{"formula": "reaction Ir(MeCp)(chd)* + O* → Ir(MeCp)* + cyclo[CH(O)CHCH2CH2CHCH]* on Ir(100)", "case": "chd: 1,3-cyclohexadiene", "xc": "harmonic transition-state theory on rev-vdW-DF2", "remark": "this method missed its lab check on barriers; an adsorbate's ring lies on the surface, and has nearly left its metal; the path may rise further; the barrier may be far too high, as the path may not begin at the reactant's lowest pose; only an estimate, as no saddle converged", "log10 of the forward rate constant in s⁻¹ (200 °C, per site at unit coverages)": -1.9, "log10 of the forward rate constant in s⁻¹ (300 °C, per site at unit coverages)": 0.7, "log10 of the forward rate constant in s⁻¹ (400 °C, per site at unit coverages)": 2.5}
{"formula": "individual N atom on the (111) surface of Rh", "xc": "RPBE", "remark": "the same calculation in r2SCAN+rVV10 missed its lab check on barriers", "hopping diffusion barrier in the easiest direction [eV]": 0.674}
{"formula": "isolated H2 molecule on a perfect, unsupported 1H-MoTe2 monolayer", "case": "in its physisorption well", "xc": "HSE06-D3(BJ) on r²SCAN+rVV10 geometries", "theoretical gap between the filled and empty levels at Γ (in a periodic sheet of 63 atoms) [eV]": 1.52}
{"formula": "SiH2Cl on the Si-terminated IrSi(011) surface (axes b < a < c) with a precoverage of 5.1 F per nm²", "case": "1.57 nm² cell", "xc": "rev-vdW-DF2", "net Bader charge on the adsorbate [e]": 0.53, "work function change on adsorption [eV]": -0.22, "highest harmonic wavenumber of the adsorbate [cm-1]": 2222}
{"formula": "β-Si3N4(0001) (clean, reconstructed surface)", "case": "one impact of a neutral 25 eV C atom, incident along the normal, on a line that passes 1.78 Å from N 0.8 Å below the top and 0.46 Å from Si 1.9 Å below the top, slab at 0 K", "xc": "r²SCAN molecular dynamics", "remark": "not checked against measurements; one trajectory, not a mean", "relaxed depth of the C that stays (below the host's highest atom, negative above it) [Å]": -1.2, "number of the slab's bonds left broken (between the atoms that remain, after relaxing)": 4, "number of new bonds in the slab (between the atoms that remain, after relaxing)": 1}
{"formula": "arsenic vacancy near the HfO2/GaAs(110) interface", "case": "7.1 Å into the GaAs from interface 1, the upper (110) face of GaAs against HfO2, at a site bonded to 4 Ga", "xc": "DFT (r2SCAN)", "remark": "one site in one model; a metastable level in HSE06; the defect moves or rebonds away from this site; the same calculation in HSE06 missed its lab check", "transition level above valence band of GaAs (-2/-3) [eV]": 0.50}
{"formula": "bare Mo(110)", "case": "surface Mo atom (bonded to 10 Mo, and to O of the adsorbate; 0.1 Å above the adsorbate-free surface's top heavy atom; one of 2 alike) beside intact adsorbed tBuOH, coverage 0.89 per nm²", "xc": "r²SCAN ΔSCF on r²SCAN+rVV10 geometries", "remark": "its lab check passed, but had no case like this", "core-level Mo 3d5/2 binding energy (from the Fermi level, calibrated to one measured line) [eV]": 227.79, "core-level Mo 3d5/2 binding-energy shift (relative to the substrate's own line) [eV]": -0.10, "initial-state part of the Mo 3d5/2 shift (relative to the substrate's own line) [eV]": 0.04, "final-state (screening) part of the Mo 3d5/2 shift (relative to the substrate's own line) [eV]": -0.14}
{"formula": "Ti-doped polar orthorhombic Hf0.5Zr0.5O2 (Pca2₁) with Ti on 12.5% of cation sites", "case": "(111) film at +2% biaxial strain, one quasi-random Hf14Zr14Ti4O64 cell, uniform polarization reversal with the polar and spacer layers swapping roles", "xc": "HSE06 on r²SCAN+rVV10 geometries", "theoretical band gap (at the transition state) [eV]": 5.00}
{"formula": "tetragonal SrTiO3", "sg": "I4/mcm", "case": "Au on Ti's site, charge -3", "xc": "DFT (r2SCAN)", "remark": "such values missed their lab check, which had only other elements", "initial-state Sr 3d binding-energy shift from the perfect crystal (mean over 2 atoms 2.9 Å from the defect's centre) [eV]": -0.18, "initial-state Ti 2p binding-energy shift from the perfect crystal (mean over 2 atoms 3.3 Å from the defect's centre) [eV]": -0.33, "initial-state Sr 3d binding-energy shift from the perfect crystal (mean over 3 atoms 3.5 Å from the defect's centre) [eV]": -0.18, "initial-state Ti 2p binding-energy shift from the perfect crystal (mean over 2 atoms 4.0 Å from the defect's centre) [eV]": -0.70, "initial-state Ti 2p binding-energy shift from the perfect crystal (mean over 2 atoms 4.6 Å from the defect's centre) [eV]": -0.71}
{"formula": "missing oxygen atom with 2 added hydrogen atoms near the Si(001)/HfO2 interface", "case": "1.1 Å into the amorphous HfO2 from interface 1, the upper (001) face of Si against HfO2", "xc": "DFT (r2SCAN)", "remark": "one site in one model; one charge is only metastable; the same calculation in HSE06 missed its lab check", "transition level above valence band of Si (+2/+1) [eV]": 1.38, "transition level above valence band of Si (+1/0) [eV]": -0.07}
{"formula": "GaN (gallium nitride)", "case": "complex formed by substitutional silicon on the gallium site and substitutional manganese on the gallium site (SiGa–MnGa), charge 0, spin 5/2, about Cs symmetry, nucleus: Ga with 4 N at 1.91 to 1.96 Å, 3.2 Å from the atom with the most spin, mean of 2 alike", "xc": "hybrid DFT (HSE06)", "remark": "the isotropic part lacks core polarization", "principal ⁶⁹Ga hyperfine value (smallest in size) [MHz]": 7.00, "principal ⁶⁹Ga hyperfine value (middle in size) [MHz]": 7.75, "principal ⁶⁹Ga hyperfine value (largest in size) [MHz]": 9.12}
{"formula": "CdTe (cadmium telluride)", "case": "substitutional ruthenium on the cadmium site (RuCd), net spin 0 μB at charge +2 and 1 μB at charge +1", "xc": "DFT (r2SCAN)", "remark": "from an extrapolated curve; such barriers missed their lab check, and real ones can be far lower", "classical capture barrier from the configuration-coordinate curves (electron capture at charge +2) [eV]": 0.81}
{"formula": "AlN (aluminum nitride)", "case": "complex formed by substitutional silicon on the aluminum site and substitutional oxygen on the nitrogen site (SiAl–ON), charge +1, spin 1/2, about Cs symmetry, nucleus: Si with 3 N at 1.78 Å, part of the defect and with the most spin", "xc": "r²SCAN on HSE06 geometries", "remark": "this charge is never the stable one", "net spin on the atom (in its Voronoi cell) [electrons]": 0.508}
{"formula": "protolytic elimination of CH4 from Sn(CH3)4 + CH3CH2OH to form Sn(CH3CH2O)(CH3)3 in the gas phase", "xc": "PW6B95-D3(BJ)//ωB97X-D3(BJ)", "remark": "the same calculation in ωB97M-V missed its lab check on activation energies", "activation enthalpy at 298 K (from separated reactants, singlet path) [kJ/mol]": 131.4}
{"formula": "an extra He atom in amorphous Ta4N5", "case": "in one cell, at the highest saddle of the easiest endless path, with nearby atoms Ta 1.88, N 2.10, Ta 2.11, Ta 2.28 Å away, without zero-point energy", "xc": "RPBE on rescaled r²SCAN geometries", "remark": "not checked against measurements; for H in metallic glasses such barriers are mostly above the measured ones; a learned potential made the glass", "activation energy of permeation (per atom, from He gas) [eV]": 4.10, "activation energy of diffusion [eV]": 3.32}
{"formula": "rutile (titanium dioxide)", "case": "substitutional nickel on the titanium site (NiTi), charge -1, spin 1/2, about C2h symmetry, nucleus: Ti with 6 O at 1.86 to 2.01 Å, 3.53 Å from the atom with the most spin, mean of 4 alike", "xc": "PBEsol on HSE06 geometries", "remark": "not checked against measurements", "quadrupole coupling eQVzz/h of ⁴⁷Ti [MHz]": -21.4}
{"formula": "ZnO (zinc oxide)", "case": "complex formed by a lithium interstitial defect and substitutional silver on the zinc site (Li_i–Ag_Zn), charge 0, Cs symmetry, local vibrational mode: the 3rd highest of 6, in a phonon gap", "xc": "PBEsol at r²SCAN's lattice", "remark": "its lab check passed, but had no case like this", "harmonic wavenumber [cm-1]": 355}
{"formula": "gas-phase ion-pair formation e⁻ + SiH(NMe2)3 → SiH(NMe2)2⁻ + NMe2⁺ (rearranged) + e⁻", "xc": "B2GP-PLYP-D3(BJ)//ωB97X-D3(BJ)", "remark": "not checked against measurements", "thermochemical threshold energy at 0 K [eV]": 8.92}
{"formula": "TiAlN2", "sg": "I41/amd", "case": "Ir on N's site, an ordered alloy", "xc": "PBEsol on r²SCAN geometries", "remark": "not checked against measurements", "solution energy (against bulk Ir and N2) [eV]": 8.86}
{"formula": "alpha-quartz SiO2", "sg": "P3221", "case": "C on Si's site next to a vacancy of O, net spin 1 μB at charge +1 and 0 μB at charge 0, in a metastable form at charge 0", "xc": "DD-r²SCAN", "remark": "one charge is never the lowest (negative U); such values missed their lab check", "relaxation energy (charge +1, from the geometry of charge 0) [eV]": 3.98, "relaxation energy (charge 0, from the geometry of charge +1) [eV]": 3.07}
{"formula": "SiH3(NEt2) adsorbed on Si(111), with one H on each top Si atom", "case": "coverage 0.87 per nm², intact", "xc": "RPBE-D3//r²SCAN+rVV10", "remark": "not checked against measurements", "adsorption energy (negative if bound) [eV]": -0.37}
{"formula": "Co(CH2CHCH2) on the Co/Si-terminated (110) surface of CoSi2", "xc": "RPBE//rev-vdW-DF2", "remark": "the same calculation in rev-vdW-DF2 missed its lab check", "formation energy (against Co(s), CH4(g) and H2(g)) [eV]": 2.39}
{"formula": "hydrogen interstitial (H_i) in the vicinity of the monolayer MoS2/a-Al2O3 interface", "case": "0.4 Å into the monolayer MoS2 from interface 2, bonded to 1 O at charge +1, bonded to 1 Al at charge -1", "xc": "HISS", "remark": "one site in one model; a metastable level in HSE06; not converged with the cell's size; its depth differs with its charge; the same calculation in HSE06 missed its lab check", "transition level above valence band of monolayer MoS2 (0/-1) [eV]": 0.71}
{"formula": "AlH(CH3)2 adsorbed on Al-terminated RuAl(100) precovered with 1.9 tmm per nm²", "case": "1.07 nm² cell, tmm: trimethylenemethane", "xc": "rev-vdW-DF2", "shortest bond from adsorbate Al to surface Al [Å]": 2.59, "shortest bond from adsorbate Al to surface Ru [Å]": 2.66, "shortest bond from adsorbate C to surface Al [Å]": 2.32, "shortest bond from adsorbate H to surface Al [Å]": 1.75, "longest Al-C bond length within the adsorbate [Å]": 2.09, "Al-H bond length within the adsorbate [Å]": 1.76}
{"formula": "AsH3/m-HfO2(-111), hydroxylated (terminal OH: 2.3 nm⁻², bridging OH: 2.3 nm⁻², H2O: 2.3 nm⁻²)", "case": "coverage 0.76 per nm², intact", "xc": "rev-vdW-DF2//r²SCAN+rVV10", "remark": "not checked against measurements", "adsorption energy (negative if bound) [eV]": -0.43}
{"formula": "B on Si's site with added H near the interface of nitrided SiO2 on the polar faces of 4H-SiC", "case": "3.7 Å into the 4H-SiC from interface 1, the Si face, (0001), of 4H-SiC against nitrided SiO2", "xc": "hybrid DFT (HSE06)", "remark": "one site in one model; not checked against measurements", "binding energy (positive if bound) relative to interstitial H 4.9 Å into the 4H-SiC (Fermi level at the VBM of 4H-SiC) [eV]": 2.20, "binding energy (positive if bound) relative to interstitial H 4.9 Å into the 4H-SiC (Fermi level at mid-gap of 4H-SiC) [eV]": 3.19, "binding energy (positive if bound) relative to interstitial H 4.9 Å into the 4H-SiC (Fermi level at the CBM of 4H-SiC) [eV]": 0.48}
{"formula": "MgZn3Se4", "sg": "P-43m", "case": "Cu on Zn's site, an ordered alloy", "xc": "DFT (r2SCAN)", "Bader charge of the Cu atom (defect charge +1) [e]": 0.60, "Bader charge of the Cu atom (defect charge 0) [e]": 0.58, "Bader charge of the Cu atom (defect charge -1) [e]": 0.41}
{"formula": "amorphous In-Zn oxide (In:Zn = 1:3)", "case": "Zn atom (bonded to 4 O at 1.96 to 2.01 Å), defect-free, quenched sample 7", "xc": "HSE06 on r²SCAN geometries", "remark": "such values missed their lab check; a learned potential made the glass; the sign means little, as η is near 1", "quadrupole coupling C_Q of ⁶⁷Zn [MHz]": -18.0}
{"formula": "BN", "sg": "F-43m", "case": "Si on B's site next to a vacancy of B, charge 0, spin 1, about Cs symmetry, nucleus: B with 4 N at 1.52 to 1.59 Å, 3.06 Å from the atom with the most spin, mean of 2 alike", "xc": "hybrid DFT (HSE06)", "quadrupole coupling eQVzz/h of ¹¹B [MHz]": -0.49, "field-gradient asymmetry η": 0.62, "net spin on the atom (in its Voronoi cell) [electrons]": -0.001, "net s spin on the atom (in its PAW sphere) [electrons]": -0.003, "net p spin on the atom (in its PAW sphere) [electrons]": -0.006}
{"formula": "an O vacancy near the interface of GeO2 on Ge(111)", "case": "1.4 Å into the amorphous GeO2 from interface 1, at a site bonded to 2 Ge, Fermi level at the VBM of Ge, against O2 molecules", "xc": "hybrid DFT (HSE06)", "remark": "one site in one model; not checked against measurements", "formation energy (charge +2) [eV]": 4.65, "formation energy (charge 0) [eV]": 2.99}
{"formula": "CaF2 (111) surface", "case": "reaction Ca* + F* + H2(g) → CaH* + HF(g) at a top Ca atom (originally bonded to 7 F), 1.52 nm² cell", "xc": "RPBE//r²SCAN+rVV10", "remark": "not checked against measurements", "reaction energy of the ligand's uptake [eV]": 2.31}
{"formula": "ordered Hf0.5Zr0.5O2", "sg": "Pc, monoclinic", "case": "nitrogen interstitial defect (N_i), net spin 1 μB at charge +2 and 0 μB at charge +1, in a metastable form at charge +1", "xc": "HISS", "remark": "such values missed their lab check", "vertical emission energy if radiative (electron capture at charge +2) [eV]": 2.44, "vertical photoionization energy (electron release from charge +1) [eV]": 6.03}